Calculated properties

| formula | case | method | remark | C_Q(⁷¹Ga) [MHz] | electric-field-gradient (EFG) asymmetry η |
|---|---|---|---|---|---|
| a-InGaZnO4 | Ga atom (bonded to 4 O; 3.74 Å from the defect) at an O vacancy holding one H (charge -1; as H on metal; the missing O was bonded to 1 In and 3 Zn; nearest metals In at 1.4 Å, Zn at 2.2 Å, Zn at 2.4 Å, Zn at 3.0 Å and In at 3.2 Å) | r²SCAN | such values missed their lab check; a learned potential made the glass; metals trap two of the electrons, and in HSE06 such forms are almost never as stable as charge +1; includes a lasting rearrangement of the glass | -21.5 | 0.59 |